ZnNaP in No. 129, V_Na defect / HSE06 / acceptor level (0/-) above Ev 0.04 eV / acceptor level (0/-) below Ec 1.73 eV
Ba2Si in Pnma, (101) surface, ending in Ba over BaSi, from the bulk band edges / HSE06 / IP 1.97 eV